monoclinic RbCuTeS₃ (P2₁/m)
functional: r²SCAN
average volume per atom: 29.7 Å3/atom

tetragonal KReO₄ (I4₁/a), gap: HSE06, wavelength: 589, thickness: 500
functional: r2SCAN with independent particles and HSE06's gap, at 589 nm
refractive index at 589 nm (for photon energies below the direct gap): 1.87
refractive-index anisotropy Δn at 589 nm (when below the direct energy gap): 0.004

rhombohedral KCd₄SbP₂ (R-3m)
functional: r2SCAN+rVV10
total magnetic moment per atom: 0.00 μ_B/atom

trigonal GaSe (P-3m1)
functional: r2SCAN+D4
CBM effective mass: 0.15 m₀
measured: GaSe (hexagonal, P63/mmc): electron mass = 0.5 m_e (in the basal plane)

Na5HfAs3 (P21/c)
functional: r²SCAN
computed electronic band gap: 1.22 eV

In3AsSe3 (P3m1)
functional: r2SCAN+rVV10
D_calc: 5.54 g/cm³
formation energy ΔEcp relative to the most competing phases: 41 meV/atom
cohesive energy of the solid: 3.27 eV/atom

rhombohedral BaCO₃ (R3m)
functional: r2SCAN, for one domain at 0 K
magnitude of the longitudinal piezoelectric coefficient d33 along c: 23.4 pC/N

triclinic Pb₄Sn(CO₃)₅ (P1)
functional: r²SCAN
D_calc: 6.29 g/cm³
formation energy ΔEcp relative to the most competing phases: 52 meV/atom
cohesive energy of the solid: 5.26 eV/atom